First-principles data

* single Ir atom adsorbed on Ru(0001): RPBE (remark: the same calculation in r2SCAN+rVV10 missed its lab check on barriers) hopping diffusion barrier in the easiest direction 0.510 eV